Simulation summary

a-Al2O3/a-InGa3Zn2O8 interface with a nearby oxygen vacancy, 2.6 Å into the a-InGa3Zn2O8 from interface 1
functional: TASK
remark: one site in one model; shallow levels aren't counted; includes a wider rearrangement of the stack; a lower structure may be missing
equilibrium charge state for E_F = E_VBM of a-InGa3Zn2O8: 2 e
most stable charge state when E_F lies at the CBM of a-InGa3Zn2O8: 0.00 e

complex of one oxygen vacancy and 2 fluorine atoms near the a-HfO2/a-InGa3Zn2O8 interface, 1.0 Å into the a-HfO2 from interface 1
functional: HISS
remark: one site in one model; shallow levels aren't counted
equilibrium charge state for E_F = E_VBM of a-InGa3Zn2O8: 2 e
most stable charge state when E_F lies at the CBM of a-InGa3Zn2O8: 0.00 e